Computed values

K2Al2Se3S in #6, cell parameters taken from Rb2Al2Se3S by mBEEF => 50th-percentile optical transition energy 7.131 eV
sodium hexafluorotantalate in #166 by HSE06+BSE => 50th-percentile optical transition energy 11.29 eV
nitrogen in #20, 1 GPa by MS1 => 50th-percentile optical transition energy 12.22 eV
SrGe3Te4 in #6, cell parameters taken from BaGe3Te4 by r²SCAN => 50th-percentile optical transition energy 2.878 eV
Ag6Si2O7 in P2/c, +3% uniaxial strain along [010] by mTASK => 50th-percentile optical transition energy 7.411 eV
orthorhombic CsPbBr3 in Pnma, -2.4% uniaxial strain along [010] by r²SCAN => 50th-percentile optical transition energy 6.404 eV, strain energy 1.421 meV atom⁻¹, uniaxial normal stress (compression negative) -0.461 GPa
GeHfO3 in #221 by mBJ => 50th-percentile optical transition energy 5.545 eV
SnGe2Br6 in #12 by rev-vdW-DF2 => 50th-percentile optical transition energy 4.700 eV
calcium zirconate in #38 by PBEsol => 50th-percentile optical transition energy 7.620 eV
hafnium vanadium tungsten oxide HfV2WO10 in #75, 7.5 GPa by PBEsol => 50th-percentile optical transition energy 5.497 eV
CsBrI6 in #166 by PBEsol => 50th-percentile optical transition energy 2.487 eV
SrBF5 in Pmn21 by PBEsol => 50th-percentile optical transition energy 16.45 eV
Sn3HfS3Se5 in P3m1, +2% biaxial strain in the (0001) plane by HLE17 => 50th-percentile optical transition energy 4.424 eV
barium indium oxide Ba3In2O6 in #139, -0.8% isotropic strain within the (001) plane by PBEsol => 50th-percentile optical transition energy 7.263 eV, strain energy 1.597 meV atom⁻¹, average in-plane normal stress (+ tensile, − compressive) -1.696 GPa
lithium nitride in #221 by HSE06+BSE => 50th-percentile optical transition energy 3.163 eV
Zn4PbGeO8 in #12 by r²SCAN => 50th-percentile optical transition energy 8.202 eV
CsCaSbCl6 in P312 by r²SCAN => 50th-percentile optical transition energy 7.919 eV
vanadium cobalt nickel silicide VCoNiSi3 in #160, under uniaxial strain of +2.25% in the [1-100] direction by mBJ => 50th-percentile optical transition energy 2.291 eV
Sr4GeSeI2 in #10 by optB88-vdW => 50th-percentile optical transition energy 2.618 eV
Cu2ZnSiTe4 in Aem2 by PBE0 => 50th-percentile optical transition energy 5.203 eV
hexagonal tungsten disilicide, uniaxial ε_[0001] = +2%, ε_⊥ = 0 by SCAN => 50th-percentile optical transition energy 3.531 eV, strain energy 6.951 meV atom⁻¹, uniaxial normal stress (compression negative) 8.089 GPa
phosphorus trifluoride in #40 by G0W0+BSE => 50th-percentile optical transition energy 13.68 eV
downeyite (selenium dioxide), [110], [001] shear strain component = +2.25% by rev-vdW-DF2 => 50th-percentile optical transition energy 6.197 eV, strain energy 0.058 meV atom⁻¹, shear stress 0.049 GPa
sulfur trioxide in #14 by SCAN => 50th-percentile optical transition energy 11.47 eV